ScAg4Al (F-43m), on the lattice of ScCu4Al
functional: OFR2
mean density of states in a window of roughly ±0.2 eV centred on E_F: 0.223 states/eV per atom

tetragonal Ta₃In (No. 123)
functional: WC
mean density of states in a window of roughly ±0.2 eV centred on E_F: 0.566 states/eV per atom
average Fermi velocity: 3.571 10⁵ m/s

trigonal AgCuBr₆ (No. 149)
functional: LDA
mean density of states in a window of roughly ±0.2 eV centred on E_F: 1.206 states/eV per atom

BaZnAuGa2 (Imm2)
functional: r²SCAN+SOC
mean density of states in a window of roughly ±0.2 eV centred on E_F: 0.432 states/eV per atom

monoclinic CuSn (No. 11)
functional: HSE
mean density of states in a window of roughly ±0.2 eV centred on E_F: 0.281 states/eV per atom
average Fermi velocity: 12.07 10⁵ m/s

cubic TiTaNb₂ (No. 216), on the lattice of TiTaW2
functional: rVV10
mean density of states in a window of roughly ±0.2 eV centred on E_F: 1.731 states/eV per atom
average Fermi velocity: 4.245 10⁵ m/s

monoclinic molybdenum diarsenide (No. 12), +1.5% uniaxial strain along [001]
functional: HSE
mean density of states in a window of roughly ±0.2 eV centred on E_F: 0.142 states/eV per atom
E(ε) − E(0): 2.888 meV per atom
σ (uniaxial, tension positive): 3.817 GPa

HfMo2N (Cmmm)
functional: HSE
mean density of states in a window of roughly ±0.2 eV centred on E_F: 0.533 states/eV per atom
average Fermi velocity: 4.485 10⁵ m/s

tetragonal Ba₂MoZnN (No. 123)
functional: HISS
mean density of states in a window of roughly ±0.2 eV centred on E_F: 0.440 states/eV per atom
spin polarization around the Fermi energy: 4.73 %

HfZr3CN3 (Pm-3m)
functional: r²SCAN+rVV10
mean density of states in a window of roughly ±0.2 eV centred on E_F: 0.276 states/eV per atom

tetragonal TaPd₂Al (No. 123), +2% biaxial strain in the (001) plane
functional: LDA
mean density of states in a window of roughly ±0.2 eV centred on E_F: 0.602 states/eV per atom
average Fermi velocity: 5.395 10⁵ m/s
E(ε) − E(0): 6.757 meV per atom
direction-averaged in-plane stress σ_ip (positive for tension): 3.776 GPa

BaCdPb (P63/mmc)
functional: PBEsol+SOC
mean density of states in a window of roughly ±0.2 eV centred on E_F: 0.201 states/eV per atom